DFT results

When the (100) surface plane of tetragonal TiMgN2 (I4_1/amd) (TiMgN2-terminated, with TiMgN2 beneath) is calculated with r2SCAN, the outer atoms move out from slab middle (Ti) is -0.14 Å, the outer atoms move out from slab middle (N) is 0.01 Å and the outer atoms move out from slab middle (Mg) is 0.07 Å.